Er:Hf$_{0.5}$Zr$_{0.5}$O$_2$ in the antipolar Pbca phase, 6.25 cation% Er, with compensating V_O on 1.56% of O sites, clamped to the polar phase's (001) plane at -2% biaxial strain, in its own lowest orientation, one quasi-random Hf15Zr15Er2O63 cell by r2SCAN (remark: not checked against measurements) → short lattice constant of the pseudocubic cell 4.964 Å, intermediate edge length of the pseudocubic cell 5.171 Å, longest pseudocubic lattice constant 5.273 Å
Ba,Ta:HfO$_2$, orthorhombic Pbcn, 6.25% Ba + 12.5% Ta on cation sites, stress-free, one quasi-random Hf26Ta4Ba2O64 cell by LDA (remark: not checked against measurements) → short lattice constant of the pseudocubic cell 4.910 Å, intermediate edge length of the pseudocubic cell 5.170 Å, longest pseudocubic lattice constant 5.586 Å
polar orthorhombic ZrO$_2$ (space group Pca2₁), clamped to the polar phase's (011) plane at -1% biaxial strain, in its own lowest orientation by r²SCAN+rVV10 (remark: not checked against measurements) → short lattice constant of the pseudocubic cell 5.063 Å, intermediate edge length of the pseudocubic cell 5.077 Å, longest pseudocubic lattice constant 5.218 Å